First-principles data

hybrid DFT (HSE06) gives a Si dangling bond (backed by three Si, a centre of the Pb family) with added OH near the interface of SiO2 on Si(110) (located in Si, interface 2 at a distance of 0.8 Å) (remark: one site in one model; shallow levels aren't counted; a lower structure may be missing) a stable charge state throughout the Si band gap of 0.00 e.
HISS predicts that a Si dangling bond with N_2O back-bonds and its Si swapped for P, in the interface region of Si2N2O on a Si(001) substrate (in the amorphous Si2N2O, 3.4 Å away from interface 2) (remark: one site in one model; shallow levels aren't counted) has a stable charge state throughout the Si band gap of 0.00 e.
hybrid DFT (HSE06) predicts that oxygen vacancy near the Si4O5N2/Si(001) interface (in the amorphous Si4O5N2, 1.5 Å away from interface 1) (remark: one site in one model; shallow levels aren't counted) has a stable charge state throughout the Si band gap of 0.00 e.
HISS gives the Si_2O≡Si• dangling bond with added OH, near the Al2O3/Si(001) interface (0.6 Å below the upper Al2O3/Si(001) interface (interface 1), in the Si) (remark: one site in one model; shallow levels aren't counted; a lower structure may be missing) a stable charge state throughout the Si band gap of 0.00 e.